First-principles data

According to HSE06 ΔSCF, a Si atom (bonded to 3 O at 1.63 to 1.67 Å and 1 Si at 2.37 Å; 1.4 Å from the defect's centre; 2.5 Å into the amorphous SiO2 from the interface) at an O vacancy (charge 0; 3.1 Å into the amorphous SiO2 from the interface) in a stack of amorphous Al₂O₃/amorphous SiO₂ heterostructure (remark: atoms' shifts narrowly missed their lab check; one small model of the interface; the frozen core made Si's shifts 12% too large in test molecules) has a Si 2p CLS vs. mean BE inside defect-free a-SiO₂ of -0.53 eV.
At the r2SCAN ΔSCF level, the Si_Y–Ca_Y pair in cubic Y₂O₃ (charge 0, on the Y site with 6 O at 2.25 to 2.33 Å, atom: Si with 4 O at 1.67 to 1.69 Å, part of the defect) (remark: such values missed their lab check; the frozen core may make Si's shifts 10 to 20% too large) shows a ΔEB(Si 2p) relative to Si_Y (q = +1) of -0.29 eV, an initial-state component of the Si 2p XPS chemical shift, referenced to silicon substituting for yttrium in the +1 charge state of -0.30 eV and a final-state relaxation contribution to the Si 2p BE shift (reference: Si on the Y sublattice at charge +1) of 0.01 eV.
According to HSE06 ΔSCF, a Si atom (bonded to 1 Cl at 2.07 Å, 2 Si at 2.36 to 2.43 Å and 1 Ge at 2.41 Å; bonded to the added Cl; 0.5 Å into the Si0.75Ge0.25 from the Si0.75Ge0.25/SiO2 interface at the channel's upper face) at a Si dangling bond (backed by two Si and one Ge) with added Cl (charge 0; 0.5 Å into the amorphous SiO2 from the Si0.75Ge0.25/SiO2 interface at the channel's upper face) in a stack of HfO2/SiO2 on Si0.75Ge0.25(001) strained to Si (remark: atoms' shifts narrowly missed their lab check; one small model of the interface; the alloy is an ordered stand-in; the frozen core made Si's shifts 12% too large in test molecules) has a ΔBE(Si 2p) vs. the interior average of defect-free Si₀.₇₅Ge₀.₂₅ of 0.97 eV.
According to PBEsol ΔSCF on HSE06 geometries, a Si atom (bonded to 3 Si at 2.36 to 2.37 Å; 0.0 Å from the defect's centre; 0.6 Å into the Si from the interface) at a Si dangling bond (backed by three Si, a centre of the Pb family) (charge -1; 0.6 Å into the Si from the interface) in a stack of SiO2 on Si(111) (model 2) (remark: atoms' shifts narrowly missed their lab check; one small model of the interface; the frozen core made Si's shifts 12% too large in test molecules) has a ΔEB(Si 2p) relative to the same atom in the defect-free system of -1.28 eV, a Si 2p initial-state shift referenced to the same atom without the defect of -1.02 eV and a core-hole screening contribution to the Si 2p shift with respect to the same atom in the absence of the defect of -0.26 eV.
At the PBEsol ΔSCF on HSE06 geometries level, a Si atom (bonded to 1 H at 1.61 Å, 1 Si at 2.31 Å and 3 Ge at 2.36 to 2.62 Å; bonded to the added H; 8.0 Å into the Si0.5Ge0.5 from the other interface) at interstitial H (charge -1; 7.9 Å into the Si0.5Ge0.5 from the interface) in a stack of pseudomorphic Si0.5Ge0.5 on Si(001) (remark: atoms' shifts narrowly missed their lab check; one small model of the interface; the frozen core made Si's shifts 12% too large in test molecules) shows a ΔBE(Si 2p) vs. the interior average of defect-free Si₀.₅Ge₀.₅ of -0.40 eV, an initial-state component of the Si 2p binding-energy shift, referenced to the average peak position inside the pristine Si₀.₅Ge₀.₅ of -0.43 eV and a Si 2p core-level shift due to final-state screening, measured from the interior average of the Si₀.₅Ge₀.₅ with the defect absent of 0.03 eV.
According to PBEsol ΔSCF on r2SCAN geometries, Si on Zr's site next to a vacancy of O in monoclinic ZrO2 (P21/c) (charge 0, on the O site with 3 Zr at 2.05 to 2.16 Å, atom: Si with 3 O at 1.69 to 1.80 Å, part of the defect) (remark: such values missed their lab check; the frozen core may make Si's shifts 10 to 20% too large) has a ΔEB(Si 2p) relative to Si_Zr (q = 0) of -1.57 eV.
At the HSE06 ΔSCF level, a Si atom (bonded to 4 Si at 2.36 to 2.60 Å; 2.2 Å from the defect's centre; 7.9 Å into the Si from the other interface) at a Si vacancy (charge -2; 9.3 Å into the Si from the interface) in a stack of (001)Si/Si₃N₄ structure (remark: atoms' shifts narrowly missed their lab check; one small model of the interface; the frozen core made Si's shifts 12% too large in test molecules) shows a ΔEB(Si 2p) relative to the same atom in the defect-free system of -0.95 eV.
According to HSE06 ΔSCF, a Si atom (bonded to 1 H at 1.59 Å and 3 Si at 2.33 to 2.35 Å; bonded to the added H; 7.0 Å into the Si from the interface) at interstitial H (charge +1; 7.8 Å into the Si from the interface) in a stack of (001)Si/Al₂O₃ structure (remark: atoms' shifts narrowly missed their lab check; one small model of the interface; the frozen core made Si's shifts 12% too large in test molecules) has a Si 2p binding energy shift with respect to the average in the interior of defect-free silicon of 1.13 eV.